Crystal	Symmetry	Case	Functional	Remark	Result
IrSnTe4	C2/m	+3% [001] uniaxial strain	GGA-PBEsol	-	density of states within about 0.2 eV of the Fermi level 0.416 states/eV per atom; energy relative to the unstrained cell 6.202 meV/atom; uniaxial stress, positive in tension 2.423 GPa
Nb3Ru	Immm	-	HSE	-	density of states within about 0.2 eV of the Fermi level 0.460 states/eV per atom; mean Fermi velocity 6.310 10⁵ m/s
L12 TiCo3	Pm-3m	-1.2% biaxial strain in the (111) plane	LDA	-	density of states within about 0.2 eV of the Fermi level 1.273 states/eV per atom; mean Fermi velocity 2.516 10⁵ m/s; largest spin moment on one atom 0.000 μB; energy relative to the unstrained cell 5.746 meV/atom; mean in-plane stress, positive in tension -7.380 GPa
VCo3Al2	P4/mmm	-	r²SCAN	-	density of states within about 0.2 eV of the Fermi level 0.574 states/eV per atom; spin polarisation near the Fermi level 76.93 %; largest spin moment on one atom 1.024 μB
ordered Zr0.5Ti0.5N	P4/mmm	-	HSE	-	density of states within about 0.2 eV of the Fermi level 0.342 states/eV per atom; mean Fermi velocity 8.639 10⁵ m/s
SrAg2PbS4	I-42m	+1.5% [100] uniaxial strain	HSE	-	density of states within about 0.2 eV of the Fermi level 0.510 states/eV per atom; energy relative to the unstrained cell 1.421 meV/atom; uniaxial stress, positive in tension 1.184 GPa
Ag5Al	P4/mmm	+0.75% [100] uniaxial strain	r²SCAN+rVV10	-	density of states within about 0.2 eV of the Fermi level 0.274 states/eV per atom
Ti2MoNi	Fm-3m	-	optB88-vdW+SOC	-	density of states within about 0.2 eV of the Fermi level 0.566 states/eV per atom
HfZrTiTeSe5	P1	-	optB88-vdW	-	density of states within about 0.2 eV of the Fermi level 0.172 states/eV per atom
HfNi4	I4/m	-	GGA-PBEsol	-	density of states within about 0.2 eV of the Fermi level 1.099 states/eV per atom; shear modulus (Hill average) 58.54 GPa; Young's modulus (Hill average) 160.0 GPa; elastic constant C11 277.2 GPa; elastic constant C12 144.1 GPa; elastic constant C13 176.6 GPa
Zr2BiSb	R3m	-2.25% [0001] uniaxial strain	LDA	-	density of states within about 0.2 eV of the Fermi level 0.317 states/eV per atom; mean Fermi velocity 2.977 10⁵ m/s
MoPt2	Immm	-2% [010] uniaxial strain	r²SCAN+SOC	-	density of states within about 0.2 eV of the Fermi level 0.599 states/eV per atom; mean Fermi velocity 5.046 10⁵ m/s; energy relative to the unstrained cell 5.205 meV/atom; uniaxial stress, positive in tension -5.421 GPa
HfTa3Nb2C3	P3m1	-	AM05	doubtful	density of states within about 0.2 eV of the Fermi level 0.503 states/eV per atom
Y2PdCuAl4	Amm2	-	HSE	-	density of states within about 0.2 eV of the Fermi level 0.226 states/eV per atom
Ba3Si5	P-62m	-	WC	-	density of states within about 0.2 eV of the Fermi level 0.363 states/eV per atom
WPtCu	P4/nmm	-	GGA-PBEsol	-	density of states within about 0.2 eV of the Fermi level 0.445 states/eV per atom; shear modulus (Hill average) 100.9 GPa; Young's modulus (Hill average) 266.7 GPa; elastic constant C11 471.1 GPa; elastic constant C12 133.9 GPa; elastic constant C13 186.4 GPa
LiMoCl6	R-3	-	v2-sregTM	-	density of states within about 0.2 eV of the Fermi level 0.564 states/eV per atom; spin polarisation near the Fermi level 100 %; largest spin moment on one atom 0.913 μB
Mg6AgSn	P4/mmm	-	r²SCAN	doubtful	density of states within about 0.2 eV of the Fermi level 0.320 states/eV per atom
HfNb3C2N2	P3m1	-	GGA-PBEsol	doubtful: the average over energy may be far from the value at the Fermi level itself, and can even change the other way	density of states within about 0.2 eV of the Fermi level 0.439 states/eV per atom
Zr6CuGa	Pm-3	-	TM	-	density of states within about 0.2 eV of the Fermi level 0.898 states/eV per atom
ZnRhF6	R-3	-	OFR2	-	density of states within about 0.2 eV of the Fermi level 0.747 states/eV per atom; spin polarisation near the Fermi level -94.69 %; largest spin moment on one atom 0.656 μB
CaMg2La	Fm-3m	-	LDA (VWN)	-	density of states within about 0.2 eV of the Fermi level 0.990 states/eV per atom; mean Fermi velocity 3.293 10⁵ m/s
VW2	C2/m	-	MS-B86bl	-	density of states within about 0.2 eV of the Fermi level 0.510 states/eV per atom
SbAlNP	P2221	-	WC	-	density of states within about 0.2 eV of the Fermi level 0.145 states/eV per atom